[TASK] YPdAs (P63mc), (11-20) surface, 6.4 Å film: electron affinity = 3.33 eV
[r2SCAN+rVV10] MnTiS₄ (P2/m, no. 10), 2D form, 2 monolayers: electron affinity = 5.89 eV
[r2SCAN] MoSrO₄ (001) surface (P2₁/c, no. 14), 7.0 Å thick layer: electron affinity = 3.22 eV
[HSE06] Zn₄MgSe₅ (100) surface (I4̄, no. 82), 9.0 Å thick layer: electron affinity = 4.08 eV
[HSE12s] CsH₂N (110) surface (P2₁/m, no. 11), 9.6 Å thick layer: electron affinity = 0.83 eV
[PBEsol] AlGaAsSb (010) surface (Pmc2₁, no. 26), 21.6 Å thick layer: electron affinity = 4.39 eV
[PBEsol] vacancy-ordered double perovskite ZrCs₂Cl₆ (111) surface, 12.0 Å thick layer: electron affinity = 3.15 eV
[BEEF-vdW] InZnCsP₂ (010) surface (C2/m, no. 12), 6.2 Å thick layer: electron affinity = 3.73 eV
[r2SCAN] InCsBr₃ (010) surface (P1̄, no. 2), 7.5 Å thick layer: electron affinity = 2.62 eV
[SCAN] HfSnS4 (P21/m), sheet, 2 layers: electron affinity = 5.25 eV
[HSEsol] Sb₂SSeTe, neutral missing sulfur atom (VS) (site 1 of 2) in a sheet, simulation box of 20 atoms: electron affinity = 4.33 eV
[HSE06] Rb3K2AgSb2 (R-3m), (11-20) surface, 9.1 Å film: electron affinity = 2.42 eV